Calculated properties

titanium diboride in P6/mmm, no. 191, N hopping between interstitial positions, along [001], the fastest diffusion direction by r2SCAN+rVV10 + harmonic transition-state theory on rescaled r2SCAN geometries and vibrations (remark: not checked against measurements; one hop wasn't confirmed by a DFT saddle, so a barrier may be higher; most of the impurity would be trapped at vacancies, so a measured diffusivity would be lower; reaching this path from the most stable site may cost more) => log10 of the diffusion coefficient in m²/s at 100 °C -12.0, log10 of the diffusion coefficient in m²/s at 400 °C -9.9, log10 of the diffusion coefficient in m²/s at 800 °C -8.9, Arrhenius activation energy E_a of diffusion at 400 °C 0.34 eV, log₁₀[D₀/(m² s⁻¹)] at 400 °C -7.3
Ti diffusion along the Σ3(112)[11̄0] symmetric tilt GB in fcc Cu by DFT (PBEsol) (remark: the same calculation in r2SCAN missed its lab check) => diffusion barrier of the Ti_CuV_Cu pair along [11̄0] 0.60 eV, diffusion barrier of the Ti_CuV_Cu pair along [111̄] 1.06 eV, migration energy of the Ti interstitial or interstitialcy along [11̄0] 0.76 eV, migration energy of the Ti interstitial or interstitialcy along [111̄] 0.98 eV
gallium arsenide in F4̄3m, no. 216, interstitial O atom at the As-type core of the Frank partial of vacancy character, b = 1/3⟨111⟩, line direction ⟨110⟩, stacking fault on (111), lowest-energy core structure found, one defect per 16.0 Å of dislocation line by HSE06 on r2SCAN geometries (remark: the same calculation in r2SCAN missed its lab check in Si) => E_b to the dislocation (q = 0, E_b > 0 attractive) 1.31 eV, E_b to the dislocation (q = -2, E_b > 0 attractive) 1.57 eV
WO₃ model cluster WO₂(OH)-OWO₂OH at the second intermediate of its tungsten–oxygen bond cleavage by H₃PO₄ in aqueous medium, no further explicit waters, etchant at 1 mol/L, a path on which the metal first binds the new group; at this point: with the bond whole and a new group other than water on the metal by ωB97M-V/SMD//B3LYP-D4 => W–O(leaving group) Wiberg bond index 0.73, q_IAO(central W) 2.05 e, net atomic charge of the leaving O from IAO population analysis -0.77 e
Cl transfer to the surface (SiH₃Cl* → SiH₃* + Cl*) on the Si-terminated NbSi₂(101̄2) slab with a preadsorbed F layer of 16.3 atoms nm⁻², supercell area of 1.53 nm² by harmonic transition-state theory on r2SCAN+rVV10//rev-vdW-DF2 (remark: the same calculation in rev-vdW-DF2 missed its lab check on clean surfaces' barriers; the surface itself rearranges; an adsorbed state may be short-lived; it may split as it lands; the layer has a lower arrangement that the search missed; the barrier may be too high, as the path starts above the reactants' lowest state; the saddle has no imaginary mode on a rigid slab; the layer rearranges into a higher form than its reference, and a lower one may exist; may include a further rebuilding of the surface) => lg(k_fwd/s⁻¹) at 200 °C -26.8, lg(k_fwd/s⁻¹) at 300 °C -20.4, lg(k_fwd/s⁻¹) at 400 °C -15.9
cubic Y2O3 in Ia-3, F on O's site next to Hf on Y's site, charge -2, spin 1, on the Y site with 6 O at a mean 2.28 Å, about C1 symmetry by r2SCAN on HSE06 geometries => spin population summed over all F atoms 0.03 electrons, spin population summed over all Hf atoms 0.12 electrons, spin population summed over all O atoms 0.72 electrons, spin population summed over all Y atoms 1.14 electrons
gaseous BMe(OMe)2, name: dimethoxy(methyl)borane by binary-encounter-Bethe (BEB) theory on G0W0 levels//ωB97X-D3(BJ) (remark: not checked against measurements) => ⟨σ_ion v⟩ for Maxwellian electrons at kT_e = 2 eV 1.8e-16 m³/s, ⟨σ_ion v⟩ for Maxwellian electrons at kT_e = 3 eV 1.8e-15 m³/s, ⟨σ_ion v⟩ for Maxwellian electrons at kT_e = 5 eV 1.5e-14 m³/s, ⟨σ_ion v⟩ for Maxwellian electrons at kT_e = 10 eV 8.7e-14 m³/s
aqueous-phase reaction Al(NH₂)₂(NH₃)-NHAl(NH₂)₂(NH₃) + H₂O₂ breaking the Al-N bond but not the O-O bond of H₂O₂ (cluster model of AlN), 3 additional explicit water molecules, 1 M etchant, pathway in which the metal first binds the incoming group by r2SCAN-D4/SMD//B3LYP-D4 (remark: this method missed its lab check; the change with temperature is unreliable; the metal has fewer neighbors than in many solids, so may react far more easily than its film; the metal may hold too few waters; ωB97M-V's barriers on metals are below measured ones; forms with a further bridge, which can be much lower, were left out) => log10 k (Eyring, per bond, k in s⁻¹, 80 °C, 1 M etchant) 5.0
the reaction CHCHCCC* → C2H2* + CCC* on Co/Si-terminated CoSi2(110) by harmonic transition-state theory on rev-vdW-DF2 (remark: this method missed its lab check on barriers; a much lower path may exist) => lg(k_fwd/s⁻¹) at 200 °C -7.8, lg(k_fwd/s⁻¹) at 300 °C -4.1, lg(k_fwd/s⁻¹) at 400 °C -1.5, log10 of the backward rate constant in site⁻¹ s⁻¹ at 300 °C and unit coverages 4.8
a free-standing (010) film of 6 cation layers cut from polar orthorhombic (Pca21) Hf0.5Zr0.5O2, polar axis c, Hf and Zr in alternate planes, 2×1 cell, bare, doped with 1 Ge for Hf per 53 Å² cell, dopants in the outermost cation layer by r2SCAN+rVV10 (remark: not checked against measurements) => avg. effective CN of Ge 3.9, average nearest-neighbor bond length of Ge 1.786 Å, mean Ge Bader charge 2.43 e, average bond vector change in regions remote from the dopants 0.01 Å
gaseous Nb(OMe)3, name: trimethoxoniobium by binary-encounter-Bethe (BEB) theory on G0W0 levels//ωB97X-D3(BJ) (remark: not checked against measurements) => peak value of the total electron ionisation cross-section Q_ion 21.3 Å², electron energy at which the ionization cross section peaks 75 eV
amorphous ternary oxide containing indium and gallium in a mole ratio of 1 to 1, O atom (bonded to 3 In; 3.12 Å from the defect) at an O vacancy with one H 3.7 Å away (charge -1; as H on metal; the missing O was bonded to 1 In and 2 Ga; the metals nearest to the vacant site are In at 1.5 Å, In at 2.0 Å, In at 2.4 Å, In at 3.3 Å and Ga at 3.3 Å) by LAK on r2SCAN geometries (remark: such values missed their lab check; a learned potential made the glass; it may ionize in a larger cell; metals trap two of the electrons, and in HSE06 such forms are almost never as stable as charge +1) => C_Q (e²qQ/h) of ¹⁷O 5.50 MHz
amorphous ternary oxide containing indium and gallium in a mole ratio of 1 to 5, O atom (neighbours Ga at 1.90 Å (which has 4 O), Ga at 1.91 Å (4 O), In at 2.12 Å (5 O); 2.14 Å from the defect) at an O vacancy holding one H (charge +1; as H on metal; the missing O was bonded to 1 In and 2 Ga; nearest metals Ga at 1.7 Å, Ga at 1.8 Å, In at 2.6 Å, Ga at 3.3 Å and In at 3.7 Å) by DFT (r2SCAN) (remark: not checked against measurements; a learned potential made the glass; without the cell's charged background, about 0.2 eV higher per unit of positive charge; with the core hole its sign may differ) => O 1s XPS binding energy shift (initial-state approximation) referenced to the mean of all O sites in the defect-free film 0.42 eV, initial-state chemical shift of the O 1s XPS binding energy from the same atom's defect-free value 0.65 eV
clean strained-Si (001) surface (2×1, +1.5% in-plane strain), neutral Al atom on Si's site, 2.44 nm² supercell by HSE06-D3(BJ)//r2SCAN+rVV10 (remark: r2SCAN+rVV10 missed its lab check; a bare dimer is flat rather than buckled in some state; its electronic state is in doubt; may include the trapping of the dopant's carrier; on this stretched face a flat dimer may be lower) => segregation energy from layer 9 to the surface layer, negative if favorable -1.44 eV, E_seg, 9th → 2nd layer (negative if favorable) -0.89 eV, segregation energy to the 3rd atomic layer from the 9th, between the dimer rows (negative = energetically favored) -0.59 eV, E_seg(9→3), site below a dimer row, negative = favourable -0.91 eV, E_seg(9→4), inter-row site, negative = favourable -0.50 eV, segregation energy to the 6th atomic layer from the 9th (negative = energetically favored) -0.23 eV
isolated Sb adatom at the A-type step (square microfacet) of Ni(111) by RPBE => ΔE(terrace → step foot) -0.778 eV
parallel bilayer of CdI₂-type ZnBr₂ on HfSe₂ in AbC AbC stacking, stacking listed bottom to top, anions in uppercase, layers strained to a common in-plane lattice constant by rev-vdW-DF2 (remark: not checked against measurements) => potential step ΔV (upper minus lower vacuum) 96.7 mV, interlayer shear mode (SM) frequency for rigid layers 14.5 cm-1, layer-breathing mode (LBM) frequency for rigid layers 28.3 cm-1
antiferrodistortive strontium titanate, Cr(Ti) defect, μ_tot(q = +1) = 1 μB, μ_tot(q = 0) = 2 μB by DFT (r2SCAN) (remark: depends on the cell's size; may include a distortion of the host itself; such values missed their lab check) => Franck–Condon shift d_FC in charge state +1, from the geometry of charge state 0 0.85 eV, electron–phonon coupling strength (Huang–Rhys factor) in charge state +1, from the geometry of charge state 0 29, effective mode energy in charge state +1, one-dimensional +1/0 configuration coordinate 21 meV, Franck–Condon shift d_FC in charge state 0, from the geometry of charge state +1 1.02 eV, electron–phonon coupling strength (Huang–Rhys factor) in charge state 0, from the geometry of charge state +1 35, effective mode energy in charge state 0, one-dimensional +1/0 configuration coordinate 22 meV
interstitial Mo in amorphous TiSi₂O₆, in charge state +3, E_F = (E_VBM + E_CBM)/2, averaged over the most favourable site per cell by PBEsol on r2SCAN geometries (remark: not checked against measurements; a learned potential made the glass) => E_sol (ref. bulk Mo) 1.91 eV, E_sol vs. isolated Mo atom -5.21 eV
α-quartz SiO2(0001) with 9.7 F per nm², after replacing 1.4 O per nm² by 2 F each, removal of one surface atom as SiF4(g), 1.44 nm² cell by HSE06//r2SCAN+rVV10 (remark: not checked against measurements; an upper bound) => minimum removal energy over the sites sampled, any ligands coming from the surface 1.46 eV
Si3N4 on the polar faces of Al0.25Ga0.75N, Si dangling bond (backed by three N) (charge -1; 5.2 Å into the amorphous Si3N4 from the interface at the N face (000-1) of Al0.25Ga0.75N; nearest its centre are Si at 0.0 Å, N at 1.8 Å and N at 1.8 Å) in a stack by PBEsol on HSE06 geometries (remark: atoms' shifts narrowly missed their lab check; one small model of the interface) => defect-induced initial-state N 1s core-level shift for one atom 2.9 Å from the defect center -0.66 eV, defect-induced initial-state N 1s core-level shift for one atom 3.0 Å from the defect center -0.45 eV, defect-induced initial-state Si 2p binding-energy shift averaged over 2 atoms 3.1 Å from the defect center -0.50 eV, defect-induced initial-state N 1s core-level shift for one atom 3.2 Å from the defect center -0.51 eV, defect-induced initial-state Si 2p core-level shift for one atom 3.3 Å from the defect center -0.78 eV, defect-induced initial-state N 1s core-level shift for one atom 3.5 Å from the defect center -0.41 eV
monoclinic zirconia in P2₁/c, no. 14, Mo(Zr) defect, charge +1, spin 1/2, about C1 symmetry, nucleus: O with 1 Mo at 1.88 Å and 2 Zr at 2.20 to 2.22 Å, 1.88 Å from the atom with the most spin by hybrid DFT (HSE06) => ¹⁷O HFC principal value A_ii (lowest in magnitude) 7.23 MHz, intermediate-magnitude principal value of the ¹⁷O hyperfine tensor -12.7 MHz, ¹⁷O A-tensor eigenvalue of largest magnitude 15.0 MHz, core-polarisation term of the isotropic ¹⁷O HFCC 1.10 MHz
HF + Ge(OH)(OGeH₃)₃ reaction yielding GeH₃(OH) + GeF(OH)(OGeH₃)₂ in water, purely implicit solvation in pure water, undissociated molecules at 1 M by r2SCAN-D4/SMD//B3LYP-D4 (remark: checked against only a few measurements; the continuum hydrates HF too weakly) => Gibbs free energy of reaction at 25 °C -30.1 kJ/mol
beta-silicon nitride in P6₃/m, no. 176, (B(Si) + Mg(Si)) complex, charge -2, spin 1/2, about Cs symmetry, nucleus: Si with 4 N at 1.72 to 1.74 Å, 1.74 Å from the atom with the most spin by r2SCAN on HSE06 geometries (remark: the isotropic part lacks core polarization) => ²⁹Si isotropic hyperfine coupling constant 31.7 MHz, axial component b of the ²⁹Si hyperfine tensor (A∥ = a + 2b) -0.93 MHz
ordered Hf₀.₅Zr₀.₅O₂ in Pc, no. 7, (Mg(Hf) + Hᵢ) complex, polar orthorhombic phase, Hf and Zr in alternate (001) planes, charge 0, spin 1/2, about C1 symmetry, nucleus: O with 2 Zr at 2.05 to 2.14 Å and 1 Hf at 2.15 Å, 2.78 Å from the atom with the most spin by r2SCAN on HSE06 geometries (remark: this charge is never the stable one; in a test radical the isotropic part was over 25% off the all-electron value) => Fermi contact hyperfine coupling a_iso of ¹⁷O -6.12 MHz, ¹⁷O dipolar hyperfine coupling T (A∥ = a_iso + 2T) -4.66 MHz